1. Ga3 Ni1 Rh2 Zr3 in P-62m, (10-10) facet, 12.3 Å thick film: PBEsol vacuum work function 3.91 eV
2. Ta2Mo9 in P-1, (100) surface, 15.5 Å film: MVS vacuum work function 4.05 eV
3. WCr in P4/nmm, (001) surface, 6.0 Å film: MS-PBEl vacuum work function 4.30 eV
4. Hf2 Se10 V1 Zr2 in C2/m, sheet, 2 ML: r2SCAN+D3(BJ) vacuum work function 5.91 eV
5. Al2 Au1 Ga1 La1 in Imm2, (100) facet, 4.3 Å thick film: r2SCAN+SOC vacuum work function 4.13 eV
6. Ru5 Si4 Ta1 in P4/mmm, (110) facet, 4.1 Å thick film: HISS vacuum work function 4.73 eV
7. Au1 In3, (100) film, approximately 10 Å thick, with Ag on the outermost In sites: r2SCAN (remark: doubtful: the cells may differ in a second way, such as a distortion that only some of them made, so their differences needn't come from the stated change) vacuum work function 4.34 eV
8. Ge1 Ni1 Pd5 Si2 in Amm2, (010) facet, 5.6 Å thick film: r2SCAN+rVV10 vacuum work function 4.75 eV
9. Pd1 Ru1 Ti4 in P4/mmm, (101) facet, 11.7 Å thick film: PBEsol vacuum work function 3.39 eV
10. Mg2GaAl2 in P2/m, (001) surface, 13.8 Å film: r2SCAN vacuum work function 4.22 eV
11. Hf2Ni3Cu4 in C2/m, (001) surface, 18.1 Å film: r2SCAN+rVV10 vacuum work function 4.88 eV
12. Ag2 Al2 Cu1 in R3m, (11-20) facet, 8.6 Å thick film: r2SCAN vacuum work function 4.13 eV
13. In2 Pt1 Sc1 in I4/mmm, (100) facet, 4.5 Å thick film: PBEsol vacuum work function 4.08 eV
14. MgGa in Cmcm, (110) surface, 11.0 Å film: optB86b-vdW vacuum work function 3.58 eV
15. Y2C, (11-20) film, about 7 Å thick: PBEsol vacuum work function 2.79 eV
16. N2 Ti2 W1 Zr1 in Amm2, (010) facet, 3.5 Å thick film: PBEsol vacuum work function 3.63 eV
17. Bi1 Ge1 Sc1 Te4 in R3m, sheet, 2 ML: EV93 (remark: doubtful) vacuum work function 5.41 eV
18. Al1 Au1 Ta2 in I4/mmm, (100) facet, 3.9 Å thick film: r2SCAN+SOC vacuum work function 4.18 eV
19. molybdenum diarsenide in Cmc21, (110) facet, 9.3 Å thick film: r2SCAN+SOC vacuum work function 4.93 eV
20. C2 Ti1 V2 in R-3m, (11-20) facet, 7.3 Å thick film: HSE06 vacuum work function 3.49 eV
21. Ti6Al2O in P-3m1, (0001) surface, 9.3 Å film: LDA vacuum work function 4.66 eV
22. Ga2 Rh2 Y1 in P4/nmm, (100) facet, 8.4 Å thick film: HSE06 vacuum work function 3.90 eV
23. Co1 Ni1 in P-6m2, (11-20) facet, 7.3 Å thick film: PBEsol vacuum work function 4.53 eV
24. Cu3 Sn1 in P63/mmc, (11-20) facet, 13.7 Å thick film: r2SCAN vacuum work function 4.50 eV
25. Pt2Ni8Ga in C2/m, (110) surface, 10.4 Å film: r2SCAN vacuum work function 4.77 eV
26. Fe2 Mn1 Ni2 Pd1, (110) film, slab thickness of about 7 Å, surface indexed in the ordered cell: HSE06 (remark: doubtful) vacuum work function 4.42 eV
27. La2 Mg1 in Cmcm, (001) facet, 14.3 Å thick film: vdW-DF (remark: doubtful: the cells may differ in a second way, such as a distortion that only some of them made, so their differences needn't come from the stated change) vacuum work function 2.27 eV
28. Nb8 Ta1 Ti2 in C2/m, (100) facet, 11.6 Å thick film: r2SCAN+D3(BJ)-ATM vacuum work function 3.48 eV
29. Ag4 Au1 in I4/mmm, (110) facet, 8.1 Å thick film: HSE06 vacuum work function 4.10 eV
30. Pd2 Sn1 Ti1 in I4/mmm, (100) facet, 8.5 Å thick film: TM vacuum work function 4.49 eV
31. Au2 Ba1 In1 Sn1 in I-4m2, (100) facet, 6.9 Å thick film: TM vacuum work function 3.59 eV
32. Cs2Rh2NiS4, (110) film, about 8 Å thick (on the ordered crystal's own axes), with O for the outermost S: PBEsol vacuum work function 2.56 eV